Computed values

## OH-terminated m-HfO₂(1̄11) (terminal OH: 2.3 nm⁻², bridging OH: 2.3 nm⁻²), surface O atom (bonded to 2 Hf, and to Ga of the adsorbate; 0.7 Å below the adsorbate-free surface's top heavy atom) beside the adsorbed product of the step O-H* + O-Ga(OH)2* → (O)2Ga(OH)* + H2O (earlier: GaMe3 binds at O-H and loses Me as CH4, then H2O replaces the grafted group's Me with OH, releasing CH4 (twice)), surface coverage 0.76 nm⁻²
HSE06 ΔSCF on r²SCAN+rVV10 geometries results
remark: its lab check passed, but had no case like this; the product may have lower forms
E_B(O 1s) (adsorbate-free surface E_vac = 0, calibrated to one experimental line): 535.20 eV
O 1s binding energy shift relative to the substrate peak: 0.00 eV

## diffusion of the pair of substitutional Cu and a vacancy on Ta sites along the (10-12) twin boundary in WC-type TaN
r2SCAN meta-GGA results
remark: not checked against measurements; the defect probably lies lower away from the boundary
migration barrier E_m, [12̄10] direction: 3.57 eV
migration barrier E_m, [101̄1̄] direction: 4.59 eV

## perovskite-phase BaTiO₃ with Ca occupying 2 of the Ba sites and Hf occupying 2 of the Ti sites in 8 formula units, SG Cm, 1 SQS, stress = 0, pseudocubic a ≤ b ≤ c
DFT (PBEsol) results
remark: the same calculation in r2SCAN+rVV10 missed its lab check; the cell is polar, so this may be a frozen ferroelectric's response; its symmetry isn't settled
soft-mode frequency along the a axis: 171 1/cm
soft-mode frequency along the b axis: 171 1/cm
wavenumber of the soft transverse optical phonon polarised along c: 144 1/cm
fractional soft-mode contribution to ε_ion along a: 0.22
soft-mode fraction of the ionic dielectric constant along b: 0.22
soft-mode dielectric strength normalised to the sum over all polar phonons (E ∥ c): 0.16

## MoSi₂ (I4/mmm), chemical (antisite) disorder, S = 0.90, where S = 1 is full order and S = 0 a random alloy, magnetic moments started ferromagnetic
DFT (PBEsol) results
remark: relaxed without spin
smallest nearest-neighbour separation between molybdenum atoms: 2.44 angstrom
shortest Mo–Si distance: 2.37 angstrom
smallest nearest-neighbour separation between silicon atoms: 2.34 angstrom

## clean (2×2)-reconstructed InN(0001̄) with indium adatoms, reaction Ga(C2H5)3(g) → Ga(C2H5)2* + C2H5* (dissociative adsorption; Ga(C2H5)2 goes to the N rest atom and C2H5 to the In adatom) at an adatom and the nearest rest atom (bare In and bare N), slab model with a 1.30 nm² lateral cell
rev-vdW-DF2//r²SCAN+rVV10 results
remark: not checked against measurements
adsorption energy of the reactant before it reacts (negative values mean binding): -2.00 eV
energy change on going from the separated reactants to the product: -2.99 eV

## H transfer from adsorbed SiH₃CH₃ to the Ni/Si-terminated NiSi(010) surface (unit cell with b < a < c) to give SiH₂CH₃* and H*
harmonic transition-state theory on rev-vdW-DF2 results
remark: this method missed its lab check on barriers; the barrier may be too low, as DFT didn't follow the whole path
log10(k_f/s⁻¹) at 200 °C: 12.1
log10(k_f/s⁻¹) at 300 °C: 12.3
log10(k_f/s⁻¹) at 400 °C: 12.5
log10 of the fraction of gas-phase collisions with the surface that lead to reaction at 300 °C: 0.0

## shorted VN/KNbO₃/VN ferroelectric capacitor (tetragonal P4mm film, all layers (001)-oriented), 16 cation planes thick, ending in NbO2 below and KO above, rock-salt VN strained to fit the film, started as one domain, polarized away from the top interface, planes counted from the interface that the polarization points away from
r²SCAN+rVV10 results
remark: not checked against measurements
average atoms-in-molecules (AIM) charge per cation in cation layer 13: 0.83 e
average atoms-in-molecules (AIM) charge per cation in cation layer 14: 2.82 e
average atoms-in-molecules (AIM) charge per cation in cation layer 15: 0.83 e
average atoms-in-molecules (AIM) charge per cation in cation layer 16: 2.44 e

## 4H-SiC (P63mc), O on C's site next to interstitial H, on the quasi-cubic site of C, net spin 0 μB at charge +1 and 1 μB at charge 0, in a metastable form at charge +1
HSE06 hybrid DFT results
generalized coordinate change ΔQ, charge states +1/0: 1.48 amu^½ Å
largest shift in atomic position between the relaxed +1 and 0 charge states: 0.29 angstrom